Calculated properties

compound & symmetry & theory & cell volume per atom [Å³ per atom] \\
\hline
monoclinic Al$_{2}$ScPd$_{2}$ & #12 & GGA-PBEsol & 16.5 \\